First-principles data

| Crystal | System | Theory | Remark | Result |
|---|---|---|---|---|
| organosilicate glass (SiCOH) with one methyl group to each Si (modelled as Si22C22O33H66) | reaction Si-O + HF → Si-F + H-O of one molecule with one Si-O bond, at one 1.63 Å bond picked for a low transition state, with the attacked Si bonded to 3 O and 1 C, and the leaving O to 2 Si at an angle of 132° to the bond | rev-vdW-DF2 on r2SCAN+rVV10 geometries | not checked against measurements; the glass is a bond-switching model | energy of the molecule beside the bond before it reacts (relative to the free gas and the empty glass) -0.53 eV |
| CH$_{3}$C(O)CCHC(CCH)CH(C)CH$_{2}$(ads) on Ru(10$\bar{1}$5) | - | rev-vdW-DF2 | - | shortest bond from adsorbate C to surface Ru 1.95 Å; shortest bond from adsorbate H to surface Ru 1.98 Å; shortest bond from adsorbate O to surface Ru 1.99 Å; longest C-C bond length within the adsorbate 1.53 Å; C-H bond length within the adsorbate 1.16 Å; C-O bond length within the adsorbate 1.34 Å |
| C$_{2}$H$_{2}$ on a clean germanium (100) surface, p(2×2) reconstruction with asymmetric (buckled) dimers | molecular adsorption, coverage 0.78 nm⁻² | r2SCAN+rVV10 | - | shortest bond from adsorbate C to surface Ge 1.97 Å; largest change in C-C bond length on adsorption 0.142 Å; largest change in C-H bond length on adsorption 0.027 Å |
| Rh(EtCp)(CO)2 adsorbed on Rh(111) | - | optB88-vdW//rev-vdW-DF2 | the same calculation in rev-vdW-DF2 missed its lab check on binding energies | harmonic free energy of adsorption at 10 Pa (200 °C) -1.96 eV; harmonic free energy of adsorption at 10 Pa (300 °C) -1.66 eV; harmonic free energy of adsorption at 10 Pa (400 °C) -1.36 eV |